Simulation summary

With r2SCAN meta-GGA, we obtain for MgRhAs (space group No. 189) a mean imaginary part of the interband dielectric function from 800 to 2500 nm of 15.
Calculations on CsBr$_2$Cl$_4$ (space group No. 122) with r2SCAN+rVV10 yield a shortest Br–Cl bond length of 2.36 Å and a shortest Cs–Cl bond length of 3.47 Å.
Calculations on KCa$_2$TcN$_4$ (space group No. 31) with r2SCAN shifted to the HSE06 gap yield an a-axis refractive index at 589 nm of 2.46, a n$_b$(589 nm) of 2.43 and an index of refraction for c-polarized light (589 nm) of 2.40.
With r2SCAN+U, we obtain for CaYNiO$_4$ (space group No. 107) a Ni local moment of 1.10 μ_B.
Calculations on La$_2$PaPuN$_6$ (space group No. 14) with r2SCAN meta-GGA yield a conduction-band effective mass of 3.80 m₀.
Calculations on ZnCrP$_2$O$_7$ (space group No. 2) with HSE06 hybrid DFT yield a calculated E$_g$ of 3.61 eV.
Calculations on Y$_2$GaAlC (space group No. 123) with r2SCAN meta-GGA yield a bulk modulus K of 98 GPa.
Calculations on Ta$_6$Mo$_5$Si (space group No. 71) with r2SCAN meta-GGA yield a Re(ε) at 633 nm of 1.1 and an imaginary part of the dielectric constant at a wavelength of 633 nm of 30.
Calculations on C$_{30}$H$_{48}$O$_2$ (space group No. 2) with r2SCAN+rVV10 shifted to the HSE06 gap yield a direct absorption edge (α = 1 μm⁻¹) of 3.85 eV, a calculated onset–gap separation (E$_{onset}$ − E$_{gap}$) of 0.01 eV, a direct absorption edge (α = 10 μm⁻¹) of 3.86 eV, an optical absorption coefficient for vertical transitions at a wavelength of 589 nm of 0.00 per μm and an ideal solar conversion efficiency of a 0.5 micron thick PV cell without phonon-assisted absorption of 0.2 %.
With r2SCAN meta-GGA, we obtain for InGa$_4$ (space group No. 69) an unscreened plasma energy of the conduction electrons of 10.79 eV, a smallest eigenvalue of the unscreened plasma frequency tensor of 10.31 eV, an energy of the lowest plasmon mode of 12.95 eV, a plasmonic figure of merit −ε′/ε″ at 633 nm of 2.4, a solar energy absorption of an opaque layer of 9 % and a daylight transmittance of a 10 nm film of 9 %.
With r2SCAN meta-GGA, we obtain for Rb$_2$EuF$_6$ (space group No. 164) a hole effective mass m$_h$* in the (001) plane of 5.0 m₀.
Calculations on Rb$_2$AgI$_3$ (space group No. 62) with r2SCAN + spin-orbit coupling yield a hole-band spin splitting of 0.00 meV, a valence-band linear Rashba/Dresselhaus spin-splitting coefficient of 0.00 eV Å, a spin-splitting energy ΔE (CB) of 0.00 meV and a k-linear conduction-band spin-splitting coefficient of 0.00 eV Å.
With r2SCAN meta-GGA, we obtain for SrCa$_2$Si$_3$O$_9$ (space group No. 2) an electron effective mass m$_e$* at 2° to [110] of 0.45 m₀, an electron effective mass m$_e$* at 20° to [1−10] of 0.48 m₀ and a m$_e$* at 20° from the ab-plane normal of 0.49 m₀.
With r2SCAN+rVV10, we obtain for Sr$_4$SbBr$_5$ (space group No. 71) a shortest Sr–Br bond length of 3.07 Å and a shortest Sr–Sb bond length of 3.19 Å.
Calculations on Mg$_5$Pd$_6$Pt (space group No. 71) with r2SCAN meta-GGA yield an elastic shear modulus of 46.6 GPa, an elastic modulus of 124 GPa, a Poisson's ratio of 0.33, a theoretical density of 8.54 g/cm3, an incompressibility K of 121 GPa and a universal anisotropy factor A$_U$ of 1.6.
With r2SCAN shifted to the HSE06 gap, we obtain for K$_2$BiUO$_6$ (space group No. 83) a refractive index at 589 nm (E ⊥ c) of 2.33 and an index of refraction for c-polarized light (589 nm) of 2.37.